1. elementary step CH2CNC* + O* → CHCNC* + OH* on Ru(10-15): optB88-vdW//rev-vdW-DF2 (remark: not checked against measurements) reaction energy relative to isolated adsorbed species, without coadsorbate interactions 0.42 eV
2. the reaction CH3CH(CH3)NCHCH* → CH3C(CH3)NCHCH* + H* on Si-terminated NiSi2(111): rev-vdW-DF2 (remark: not checked against measurements) reaction energy relative to isolated adsorbed species, without coadsorbate interactions 0.77 eV